First-principles data

Within PBEsol+DMFT, MnCu2Ni (space group P4/mmm) is found to have a largest local d moment surviving at long times in the paramagnet of 3.612 μB and a maximum instantaneous local moment of a d shell of 3.735 μB.

Ca4Pd4AsP3 (space group Fmm2) was studied in PBEsol+DMFT, where its largest local d moment surviving at long times in the paramagnet equals 0.022 μB, its maximum instantaneous local moment of a d shell equals 0.682 μB and its ratio of the quasiparticle effective mass to the band mass equals 1.014.